First-principles data

MS2 predicts that CaAg2Se2 (space group I4/mmm) (remark: doubtful) has a hole effective mass (harmonic mean over directions) of 0.688 mₑ. r²SCAN gives CoKTe₂ (space group R3m) (remark: doubtful) a hole effective mass (harmonic mean over directions) of 0.564 mₑ. PBEsol+U predicts that Cu₂MnSe₂SiTe₂ (space group Fmm2) has a hole effective mass (harmonic mean over directions) of 0.236 mₑ and a max. atomic spin moment m_s of 4.540 Bohr magnetons. PBEsol+D3 gives InAlB2P4 (space group Pmm2) (remark: doubtful) a hole effective mass (harmonic mean over directions) of 0.392 mₑ. LDA gives BeP₂Rb₄ (space group R-3m) a hole effective mass (harmonic mean over directions) of 1.485 mₑ. GLLB-SC gives TiSn2C3 (space group P63mc) a hole effective mass (harmonic mean over directions) of 0.515 mₑ. GAM predicts that ordered PbSe₀.₅Te₀.₂₅S₀.₂₅ (space group Cm) has a hole effective mass (harmonic mean over directions) of 0.891 mₑ and a Pb₂SeTe–Pb₂SeS mixing energy (C2/m endmembers as reference) of -1.045 meV atom⁻¹. r2SCAN+D3(BJ)-ATM predicts that MgCdO2 (space group I-42d) has a hole effective mass (harmonic mean over directions) of 1.027 mₑ.